HSE06 hybrid DFT gives a (110) slab of tetragonal Sc5CoAg4 in P4/mmm, no. 123 (6.9 Å film) (remark: doubtful) an E_vac − E_F of 3.49 eV. HSE06 hybrid DFT gives monoclinic InGa2Al3P6 in C2, no. 5 a formation energy of -0.59 eV/atom. r2SCAN+D4 predicts that Sr substituting for K in KNaC2 in Pnma (1 in 8) has a ΔE_sub of 0.59 eV. DFT (PBEsol) predicts that orthorhombic CsK2Li3Se3O12 in Imm2, no. 44 (remark: doubtful: the cell and its end members may not have kept one structure) has an alloy formation enthalpy from the F-43m parent compounds CsLiSeO4 and KLiSeO4 of 0.089 meV/atom. MACE-MPA-0+D3(BJ) (machine-learned potential) gives a sheet of In2Ga4Te3S3 in Cm (1 layer) a formation energy of -0.36 eV/atom. MACE-MPA-0 (machine-learned potential) gives orthorhombic Ca2In3 in Fdd2, no. 43 a compression modulus of 34 GPa. r2SCAN+rVV10 predicts that Ge substituting for Al in NbCo3Ni3Al in Amm2 (1 in 4) has a ΔE_sub of 0.91 eV. DFT (PBEsol) predicts that a (110) slab of tetragonal Ti4VPd3 in P4/mmm, no. 123 (6.1 Å film) has an E_surf of 2.07 J m-2. r2SCAN meta-GGA gives Sc3Ir6Al2Ga19 in P1 (middle pair) a minimum Al–Al separation of 4.075 Å. HSE06 hybrid DFT predicts that neutral Cd on the Mg site (next to 3 S and 1 Se) in trigonal Mg3Cd3S2Se4 in P3m1, no. 156 (36-atom cell, from the pure elements) has a defect formation energy of 1.43 eV. HSE06 hybrid DFT gives a (11-20) slab of rhombohedral PbSnSe2 in R-3m, no. 166 (10.6 Å film) (remark: doubtful: it includes the strain energy of another functional's geometry) an E_surf of 0.39 J m-2. BEEF-vdW gives P substituting for Te in RuSeTe in P21/c (1 in 8) (remark: doubtful: it includes the strain energy of another functional's geometry) a ΔE_sub of 0.45 eV. r2SCAN meta-GGA predicts that a substitutional As impurity at the S site in orthorhombic ordered CdS0.25Se0.75 in Pmm2, no. 25 (1 in 4) has a ΔE_sub of 2.38 eV. HSE06 hybrid DFT gives neutral Ni on the Ga site in trigonal LaNi3GaB in P-31m, no. 162 (36-atom cell, from the pure elements) (remark: doubtful: it includes the strain energy of another functional's geometry) a defect formation energy of 0.26 eV. PET-OMat-S (machine-learned potential) predicts that monoclinic NbVSn2S6Se2 in Cm, no. 8 has a maximum zone-centre phonon frequency ω_max of the modelled cell of 352.7 cm^-1 and an alloy formation enthalpy from the Ima2 parent compounds VSnS3Se and NbSnS3Se of 1.637 meV/atom. PET-OMAD-S (machine-learned potential) predicts that B substituting for C in TaC in I4/mmm (under -1.6% of biaxial strain in the (001) plane, 1 in 16) has a ΔE_sub of 0.18 eV. AM05 gives hexagonal TiPtIn in P-62m, no. 189 a net magnetization of 0.08 μB/atom. WC predicts that neutral Bi on the Ti site (site 2 of 2) in hexagonal Ti4GeC2Bi in P-6m2, no. 187 (32-atom cell) has a near-Fermi-level density of states (DOS, window half-width ≈ 0.4 eV) of 0.602 states/eV per atom. HISS predicts that the (001) surface of VW4Si10 in Fmmm (11.3 Å film) has a theoretical band gap E_g of 0.00 eV. rev-vdW-DF2 gives a sheet of HfSnS2Te2 in P2/m (2 layers) (remark: doubtful) an E_vac − E_F of 5.61 eV. PBEsol+D3(BJ) gives the (11-20) surface of Ca2LaBiO6 in R-3 (12.0 Å film) an E_vac − E_CBM of 3.63 eV. HSE12 predicts that Ni9PbGe2 in P-3m1 (remark: doubtful: the average over energy may be far from the value at the Fermi level itself, and can even change the other way) has a near-Fermi-level density of states (DOS, window half-width ≈ 0.4 eV) of 0.437 states/eV per atom. r2SCAN meta-GGA predicts that B1 scandium monoselenide has a near-Fermi-level density of states (DOS, window half-width ≈ 0.4 eV) of 0.618 states/eV per atom. PET-OMat-S+D3(BJ) (machine-learned potential) gives monoclinic Zn3Cd2HgTe6 in Cm, no. 8 a G_VRH of 16.12 GPa, an E_VRH of 43.00 GPa, a maximum zone-centre phonon frequency ω_max of the modelled cell of 180.6 cm^-1, a ν_H of 0.334, a longitudinal sound velocity v_l (polycrystalline) of 3.252 km/s and a polycrystalline shear wave velocity of 1.624 km/s. DFT (PBEsol) gives tetragonal Hf2AgAuCu8 in P-4m2, no. 115 a near-Fermi-level density of states (DOS, window half-width ≈ 0.4 eV) of 0.432 states/eV per atom and an alloy formation enthalpy from the F-43m parent compounds HfAuCu4 and HfAgCu4 of -1.120 meV/atom. OFR2 predicts that a substitutional As impurity at the S site (site 6 of 8) in monoclinic Hf2ZrTaS8 in Cm, no. 8 (1 in 16) has a near-Fermi-level density of states (DOS, window half-width ≈ 0.4 eV) of 0.231 states/eV per atom. PET-OMat-S (machine-learned potential) predicts that a neutral P vacancy (next to 2 Al and 2 In) in orthorhombic In4AlP3As2 in Imm2, no. 44 (30-atom cell, from the pure elements) has a defect formation energy of 2.65 eV. HISS+SOC gives a (10-10) film of CaHgSn (about 8 Å thick, with Ag for the outermost Hg) a theoretical band gap E_g of 0.00 eV. DFT (PBEsol) gives orthorhombic Sr3PdP4 in Immm, no. 71 a compression modulus of 63 GPa. DFT (PBEsol) gives a substitutional W impurity at the Zn site in hexagonal zinc telluride in P6422, no. 181 (1 in 12) (remark: doubtful: the moment doesn't fit the electron count, so bands are partly filled on this k-mesh) a total spin magnetic moment of the cell of 3.111 μB and a highest spin magnetic moment among all atomic sites of 1.950 μB. optPBE-vdW gives a neutral Pt vacancy (site 1 of 4) in tetragonal Pt9Zn2In in P4/mmm, no. 123 (24-atom cell, from the pure elements) (remark: doubtful: it includes the strain energy of another functional's geometry) a defect formation energy of 0.77 eV. r2SCAN meta-GGA predicts that cubic RhCoAl2 in Fm-3m, no. 225 has an average volume per atom of 12.3 A^3/atom.